Simulation summary

formula; case; method; result
180° wall between polar domains on the (112̄0) plane of wurtzite Ga₀.₈₁₇Sc₀.₁₈₃N; armchair-type inversion domain boundary, one disorder realization with 240 sites; r2SCAN+rVV10; "mean bond distance around Ga atoms in the domain interior 1.954 Å; mean bond distance around Sc atoms in the domain interior 2.067 Å; average length of the bonds formed by Ga at the domain boundary 1.950 Å; average length of the bonds formed by Sc at the domain boundary 2.060 Å"
180° wall between polar domains on the (112̄0) plane of wurtzite GaN; armchair domain wall between opposite polarities, +4% biaxial strain transverse to the polar axis; r2SCAN+rVV10; "mean bond distance around Ga atoms in the domain interior 1.985 Å; average length of the bonds formed by Ga at the domain boundary 1.982 Å; mean Ga bond length at the transition state for domain-wall motion 1.996 Å"